Simulation summary

cubic C4 Ta3 V1 in Pm-3m
functional: BEEF-vdW
density of states within about 0.4 eV of the Fermi energy: 0.465 states/eV per atom
polycrystalline shear modulus in the Voigt-Reuss-Hill approximation: 205.7 GPa
Young's modulus (Voigt–Reuss–Hill average): 506.6 GPa
maximum phonon frequency at Γ (simulation cell): 640.9 1/cm
TaC–VC mixing energy (Fm-3m endmembers as reference): 23.84 meV/atom
ν (Hill average): 0.231